Computed values

compound; symmetry; system; method; remark; deuterium-to-hydrogen diffusivity ratio at 100 °C; deuterium-to-hydrogen diffusivity ratio at 400 °C; deuterium-to-hydrogen diffusivity ratio at 800 °C
hafnium diboride (HfB2); #191; interstitial hydrogen (H_i) diffusion, quantum tunneling not included, unspecified crystallographic direction; r2SCAN + harmonic transition-state theory; not checked against measurements; 0.69; 0.72; 0.72